Q: What does DFT (r2SCAN) give for Ba2Sc2(B2O5)(BO3)2 [C2/c] (at T = 300 K)?
A: The percent of heat-carrying phonon scattering due to four-phonon processes is 12 and the coherence contribution to lattice thermal conductivity in percent is 30.

Q: What does r2SCAN+U give for SrMo3O6(PO4)2 [P21/m] (at T = 600 K)?
A: The percent of heat-carrying phonon scattering due to four-phonon processes is 19 and the coherence contribution to lattice thermal conductivity in percent is 40.

Task: estimate the DFT (r2SCAN) result for LaTa7O19 [P-6c2] (at 300 K).
Answer: percent of heat-carrying phonon scattering due to four-phonon processes 26

Q: What does DFT (r2SCAN) give for RbZn2(HPO4)(PO4) [P-1] (at 300 K)?
A: The percent of heat-carrying phonon scattering due to four-phonon processes is 13 and the coherence contribution to lattice thermal conductivity in percent is 26.